Calculated properties

La2O2Te [P-3m1] by the Bethe-Salpeter equation for an X-ray absorption spectrum (on r2SCAN's bands) -> σ_abs at the first O K-edge XAS peak (BSE) 1.33 Mb
ZrTiCo [Pnma], (102) surface, no spin by r²SCAN -> surface energy σ 2.12 J/m2
wurtzite MgSe [P63mc] by r2SCAN+rVV10 with the gap of HSE06, with independent particles -> highest principal refractive index n_max (1550 nm) 2.11
ordered CdSn0.5Si0.5P2 [I-4] by at 0 K, r2SCAN+rVV10 -> maximum rij^S 4.26 pm/V, max. n³r^S 135.4 pm/V, maximum clamped electro-optic figure of merit n³r/ε (ε along the field) 10.63 pm/V
tetragonal PbTiO3 [P4mm] by r2SCAN's bands fitted to HSE06's (with spin-orbit coupling) -> band-gap energy of the bands employed, from HSE06 with spin-orbit coupling (SOC) 3.01 eV
(102) AgAlSe4Zn2 surface [I-4] by r2SCAN+rVV10 -> surface energy σ 0.53 J/m2
NiSn [P6/mmm] by r²SCAN -> D_calc 8.63 g/cc, formation energy with respect to competing phases 38 meV/atom, atomization energy per atom 4.09 eV atom⁻¹, electronic density of states at the Fermi level N(EF) 0.62 per eV per atom
Al2Mg2S5 [P-3m1] by TASK -> calculated difference between the minimum direct gap and the fundamental gap with the TASK functional 0.59 eV
YNiGa [Pnma] by r2SCAN+rVV10 -> volume 17.6 Å3/atom
HfN2Zr [R-3m] by PBEsol with the coupling to phonons -> electronic specific heat coefficient γ 4.94 mJ/(mol K²)
Cu3S8Ta2Tl3 [C2] by HSEsol -> volume 24.5 Å3/atom
rutile GeO2 [P42/mnm], Sb on Ge's site by a hydrogen-like model (on r2SCAN's band mass) (remark: a hydrogen-like estimate) -> position of the defect's donor level below E_CBM 0.02 eV, min(ET − EV, EC − ET) for the deepest defect level 0.02 eV